DFT results

According to r2SCAN ΔSCF on r2SCAN+rVV10 geometries, a surface Si atom (bonded to H and 2 Si, and to Ga of the adsorbate; 0.2 Å above the adsorbate-free surface's top heavy atom) beside reacted GaMe3 (split into C2H6Ga (on Si) and CH3 (on Si)) on Si(100)-(2×1), with one H on each dimer atom (coverage 0.85 per nm²) (remark: its lab check passed, but had no case like this; other products may be lower) has a binding energy E$_{b}$ of the silicon 2p3/2 level with respect to the vacuum level of the surface without adsorbates (calibrated to one measured line) of 103.85 eV, a XPS chemical shift of Si 2p3/2 from the substrate component of 0.00 eV, an initial-state contribution to the Si 2p3/2 core-level shift relative to the substrate peak of -0.27 eV and a Si 2p3/2 final-state shift vs. the substrate line of 0.27 eV.
According to PBEsol ΔSCF on r2SCAN+rVV10 geometries, a Si atom (in Cl2HSi; bonded to H and 2 Cl, and to O of the surface) of the adsorbed product of the step O-H* + SiHCl3 → O-SiHCl2* + HCl on α-Al$_{2}$O$_{3}$ (0001) (hydroxylated, bridging OH: 15.3 nm⁻²) (surface concentration Γ = 0.73 nm⁻²) (remark: its lab check passed, but had no case like this; the product may have lower forms) has a binding energy E$_{b}$ of the silicon 2p3/2 level with respect to the vacuum level of the surface without adsorbates (calibrated to one measured line) of 106.59 eV.